Computed values

VRu2Zn [Immm] by AM05 => computed band gap E_g 0.00 eV
(11-20)-oriented CdZn2STe2 surface [P3m1, #156], 6.4 Å thick by HSE => computed band gap E_g 2.56 eV
(001)-oriented NbNi2 surface [I4/mmm, #139], 15.6 Å thick by DFT-LDA => computed band gap E_g 0.00 eV
Pd10Pb2BiSb [I4/mmm] by r²SCAN => computed band gap E_g 0.00 eV